{"compound": "ordered Hf0.5Zr0.5O2", "space_group": "#7", "system": "Sc replacing Hf neighboring W replacing Hf, an ordered alloy, in its lowest form at each charge", "method": "DFT-HSE06", "remark": "the supercell may bias an open shell's anisotropy; it may have changed its form; not checked against measurements", "change in formation energy at +2% biaxial strain in the (001) plane (charge 0) [meV]": 23}
{"compound": "cubic zinc telluride", "space_group": "#216", "system": "Te vacancy neighboring a Te vacancy, in its lowest form at each charge", "method": "DFT-HSE06", "remark": "it may have changed its form; not checked against measurements", "transition level above the valence band top at +2% biaxial strain in the (001) plane in the most favourable orientation (+2/0) [eV]": 1.146}
{"compound": "α-cristobalite SiO2(101) with a surface NH2 density of 4.9 nm⁻²", "system": "etch step (*O)3SiF + HF(g) + HF(g) → (*O)2SiF2 + *OH + HF(g) (HF breaking the Si-O back bond, with a second HF as the proton's relay), 1.63 nm² cell", "method": "r²SCAN+rVV10", "remark": "the surface is metastable, as it has a lower form", "change in the cell's outward dipole (after the step, with any gaseous product gone, from the surface before the step) [e Å]": -0.22}
{"compound": "isolated Cr atom on free-standing monolayer 1H-MoS2 stretched biaxially by 6%, with two closest-spaced S vacancies on opposite faces", "system": "where it lands, in a periodic sheet of 79 atoms", "method": "r²SCAN+rVV10", "highest filled level relative to the vacuum (on the atom's side) [eV]": -5.63, "lowest empty level relative to the vacuum (on the atom's side) [eV]": -5.36}
{"compound": "amorphous In-Zn-O with In:Zn = 5:1", "system": "O atom (bonded to 3 In and 1 Zn; 3.66 Å from the defect) at an O vacancy with one H 2.8 Å away (charge -1; as H on metal; the missing O was bonded to 2 In and 1 Zn; the metals nearest to the vacant site are In at 1.8 Å, Zn at 1.9 Å, In at 2.5 Å, Zn at 2.7 Å and In at 3.6 Å)", "method": "HSE06 on r²SCAN geometries", "remark": "such values missed their lab check; a learned potential made the glass; it may ionize in a larger cell; metals trap two of the electrons, and in HSE06 such forms are almost never as stable as charge +1", "quadrupole coupling C_Q of ¹⁷O [MHz]": 3.25}
{"compound": "wurtzite Zn0.67Mg0.33O with indium substituted on 8.33% of cation sites and a compensating cation-vacancy concentration of 4.17% of cation sites", "system": "stress-free, one quasi-random Zn26Mg16In4O48 cell, lowest unconstrained path found for polarization reversal in 48 formula units", "method": "HSE06 on r²SCAN+rVV10 geometries", "remark": "the saddle is unconfirmed", "calculated band gap (at the transition state) [eV]": 3.0}
{"compound": "the gas-phase protolysis RhCl(CO)2 + PH3 → Rh(PH2)(CO)2 + HCl", "method": "collision-limit rate theory on ωB97M-V//ωB97X-D3(BJ)", "remark": "this method missed its lab check on rates; no saddle was found, and the real rate may be far lower; the pair may be trapped as a complex", "log10 of an upper bound on the reaction probability per collision (100 °C, high-pressure limit)": -6.6, "log10 of an upper bound on the reaction probability per collision (200 °C, high-pressure limit)": -5.2, "log10 of an upper bound on the reaction probability per collision (300 °C, high-pressure limit)": -4.3, "log10 of an upper bound on the reaction probability per collision (400 °C, high-pressure limit)": -3.7}
{"compound": "Ag_6 cluster on 1L-MoSe2", "system": "unreacted with the surface", "method": "r²SCAN+rVV10", "remark": "this method missed its lab check; the flat form isn't level", "energy of the heaped or upright form less the flat-lying form [eV]": -0.28}
{"compound": "HF-mediated Ti–O bond scission in the TiO2 model cluster TiF3-OTi(OH)3 in water", "system": "3 further explicit waters, etchant at 1 mol/L, a path on which the metal first binds the new group", "method": "LC-ωPBE-D3(BJ)/SMD//B3LYP-D4", "remark": "this method missed its lab check; the change with temperature is unreliable; the metal has fewer neighbors than in many solids, so may react far more easily than its film; the metal may hold too few waters; ωB97M-V's barriers on metals are below measured ones; forms with a further bridge, which can be much lower, were left out", "log10 of the Eyring rate per bond in s⁻¹ (80 °C, 1 mol/L of etchant)": 5.3}
{"compound": "tetragonal niobium trialuminide", "space_group": "#139", "system": "vacancy-mediated Sb diffusion, on Al's site, paired with a vacancy of Al", "method": "DFT-r2SCAN", "Bader charge of Sb (in the lowest state) [e]": -1.38, "magnetic moment of Sb (in the lowest state) [μB]": 0, "relaxation volume (in the lowest state) [Å³]": 2.7, "shortest Sb-Al distance (in the lowest state) [Å]": 2.76, "shortest Sb-Nb distance (in the lowest state) [Å]": 2.84}
{"compound": "hydroxylated hexagonal La2O3(0001) (10.0 OH/nm²)", "system": "surface O atom (bonded to H and 2 La, and to Al of the adsorbate; donating an H bond to O; 0.1 Å above the adsorbate-free surface's top heavy atom) beside the adsorbed product of the step O-H* + AlMe2(OiPr) → O-AlMe(OiPr)* + CH4, coverage 0.83 per nm²", "method": "r²SCAN ΔSCF on r²SCAN+rVV10 geometries", "remark": "its lab check passed, but had no case like this; one of several forms of this termination; the surface is metastable, as it has a lower form; the substrate's O line converged slowly; the product may have lower forms; a little less sure, as it converged slowly", "core-level O 1s binding-energy shift (relative to the substrate's own line) [eV]": 3.11, "final-state (screening) part of the O 1s shift (relative to the substrate's own line) [eV]": 1.53}
{"compound": "AlN(11-20), otherwise clean", "system": "reaction N2H4(g) + H* → N2H3* + H2(g) (exchange with a surface group; the molecule's H atom bonds to the surface group's H atom, and the rest of the molecule stays on the surface) at a surface Al atom, 1.07 nm² cell", "method": "r²SCAN+rVV10", "remark": "not checked against measurements", "adsorption energy before reaction (negative if bound) [eV]": -2.48, "reaction energy (from the separated reactants to the separated products) [eV]": -1.51, "reaction energy (from the separated reactants to the adsorbed products, before desorption) [eV]": -1.73, "desorption energy of the gaseous product [eV]": 0.22}
{"compound": "Ca-doped polar orthorhombic HfO2 (Pca2₁) with Ca on 6.25% of cation sites and charge-compensating vacancies on 3.12% of O sites", "system": "(001) film at -2% biaxial strain, one quasi-random Hf30Ca2O62 cell, lowest unconstrained path found for polarization reversal in 32 formula units", "method": "DFT-r2SCAN", "remark": "not checked against measurements; the path passes a structure below both polar states", "switching barrier [meV per formula unit]": 27.4}
{"compound": "interstitial oxygen in amorphous indium gallium zinc oxide (In:Ga:Zn = 3:2:1)", "system": "at a site where it rests at charge 0 as a peroxide ion, with O bonded to In at 2.11 Å, In at 2.34 Å, In at 2.56 Å, and O bonded to In at 2.17 Å, In at 2.26 Å, In at 2.31 Å, Fermi level at the conduction band minimum, against ½O2", "method": "DFT-HSE06", "remark": "a learned potential made the glass; not checked against measurements, and a related check on crystals missed; a single hole may be bound too weakly; one site in one model; includes a lasting rearrangement of the glass", "formation energy (charge -1) [eV]": 0.40}
{"compound": "Si2N2O", "space_group": "Cmc21", "system": "N on O's site next to O on N's site, charge -1, spin 1/2, about C1 symmetry, nucleus: N with 2 Si at 1.61 to 1.62 Å, part of the defect, 4.41 Å from the atom with the most spin", "method": "r²SCAN on HSE06 geometries", "remark": "this charge is never the stable one; in a test radical the isotropic part was over 25% off the all-electron value", "isotropic ¹⁴N hyperfine coupling a [MHz]": 0.08, "axial ¹⁴N hyperfine coupling b (A∥ = a + 2b) [MHz]": 0.16}
{"compound": "trigonal Ni2Al3", "space_group": "#164", "system": "N hopping between interstitial positions, in the slowest direction, along [001]", "method": "r²SCAN+rVV10 + harmonic transition-state theory on rescaled r²SCAN geometries and vibrations", "remark": "not checked against measurements; the lowest interstitial has a host atom off its site, which may take a high barrier to reach; in the undisturbed crystal it would dissolve less, bind to vacancies more strongly and perhaps move faster; the barrier within one plane is at rougher settings; one hop wasn't confirmed by a DFT saddle, so a barrier may be higher; reaching this path from the most stable site may cost more", "log10 of the diffusivity in m²/s (100 °C)": -34.5, "log10 of the diffusivity in m²/s (400 °C)": -22.0, "log10 of the diffusivity in m²/s (800 °C)": -16.2, "activation energy of diffusion (Arrhenius slope at 400 °C) [eV]": 2.07, "log10 of the diffusion prefactor D0 in m²/s (400 °C)": -6.5}